Simulation summary

Sr3Cr2NbO9 (space group No. 164); r2SCAN+U; minimum Cr–O interatomic distance: 1.92 Å; minimum Nb–O interatomic distance: 1.97 Å; minimum Sr–O interatomic distance: 2.70 Å
Ba7In3O2 (space group No. 65); r²SCAN; minimum Ba–O interatomic distance: 2.67 Å; minimum In–In interatomic distance: 3.49 Å; minimum Ba–In interatomic distance: 3.64 Å
Ta4MnFe3 (space group No. 123); r²SCAN; minimum Ta–Fe interatomic distance: 2.64 Å; minimum Ta–Mn interatomic distance: 2.64 Å
NiRh4Ga3 (space group No. 47); r²SCAN; minimum Rh–Ga interatomic distance: 2.53 Å; minimum Ni–Rh interatomic distance: 2.58 Å